First-principles data

compound, symmetry, system, theory, result
Al4V2O9, P-3c1, -, r2SCAN+U, density 4.33 g/cm³; energy above competing phases 22 meV/atom
LaNi3Rh2, Cmmm, -, the RPA on formation and cohesion (on r2SCAN's orbitals), formation energy by the RPA -0.299 eV per atom
Cr9CoB6, I4/m, -, r²SCAN, formation energy -0.27 eV per atom
tetragonal Tl₂MnGeTe₄, "I4̄2m, no. 121", -, r2SCAN+rVV10, largest atomic moment 4.37 μB; magnetisation 0.00 T; lead of parallel spins over the best other order -22 meV per magnetic atom
triclinic P₄O₇Se, "P1̄, no. 2", -, r2SCAN+rVV10, net magnetic moment 0.00 μB per atom
rhombohedral Fe₅Ni₂, "R3̄m, no. 166", "double counting: fixed, kelvin: 600", r2SCAN+DMFT at 600 K with a fixed double counting, "magnetic ions' share of the states at the poorer edge of the gap by DMFT, taken as 0 if there is no gap or a wide band sets it 0.00 %"
Li2HgGeSe4, I-42m, -, r²SCAN, shear modulus 15 GPa; Young's modulus 41 GPa
rhombohedral Ge₃As₂Se₆, "R3̄m, no. 166", -, HSE06, computed band gap 0.53 eV